First-principles data

tetragonal (P42/nmc) ZrO2 with Mg on 3.12% of the cation sites and compensating vacancies on 1.56% of the O sites, stress-free, one quasi-random Zr31MgO63 cell by r2SCAN+rVV10 -> Born effective charge Z* of Mg (average) 2.32 e, Born effective charge Z* of Zr (average) 5.41 e, Born effective charge Z* of O (average) -2.70 e
P42/nmc tetragonal HfO₂, Mg on 6.25% of cation sites, compensating O vacancies on 3.12% of O sites, εxx = εyy = +2% referred to the polar phase's (001) plane, this phase's own lowest-energy orientation, one SQS realization, Hf₃₀Mg₂O₆₂ by r2SCAN+rVV10 (remark: the tetragonal cell is distorted, and is tetragonal only on average) -> Born effective charge Z* of Mg (average) 2.26 e, Born effective charge Z* of Hf (average) 5.12 e, Born effective charge Z* of O (average) -2.55 e